First-principles data

## BaMgS2 (R-3m)
revPBE results
harmonic mean of the directional hole effective masses: 0.495 mₑ

## ScTaSbP (P6_3mc, hexagonal)
RPBE results
calculated Eg: 0.00 eV

## Sc5In2GaN8 (Cm, monoclinic)
PBEsol results
E_f: -1.24 eV atom⁻¹

## CeLaCo2Si2 (P4mm), -0.5% biaxial strain in the (001) plane
PET-OMat-S (machine-learned potential) results
energy relative to the unstrained structure: 0.503 meV atom⁻¹
mean in-plane stress σ∥ (positive = tensile): -0.800 GPa

## SnBr2 (Pnma, orthorhombic)
rev-vdW-DF2 results
remark: doubtful
harmonic mean of the directional hole effective masses: 1.831 mₑ

## Co2NiCu (Imm2)
MACE-MPA-0 (machine-learned potential) results
incompressibility: 180 GPa

## SnSi3C2Ge2 (P3m1)
r²SCAN results
remark: without LO-TO splitting
highest-frequency Γ mode without LO–TO splitting: 729 cm-1

## CuO (P4/nmm, tetragonal)
WC results
remark: doubtful: it includes the strain energy of another functional's geometry
energy relative to the I4/mmm phase: 44.90 meV atom⁻¹

## SnGe2Si3N8 (C2, monoclinic), -2% (001) biaxial strain
HSE06@PBE results
calculated Eg^dir: 3.893 eV

## Li2Ni3SbO8 (R-3m, rhombohedral), +4.5% (0001) biaxial strain
PBE results
average DOS within approximately ±0.4 eV of the Fermi level: 0.396 states/eV per atom
spin polarisation near the Fermi level: 93.82 %
largest single-site spin moment (m_max): 0.772 μB

## corundum-type Mg4Ta2O9, -1.5% (11-20) biaxial strain
r²SCAN results
out-of-plane strain ε⊥ for the (11-20) orientation: 1.069 %

## Hf3Si5C8 (P-4)
HSE06@PBE results
calculated Eg^dir: 1.301 eV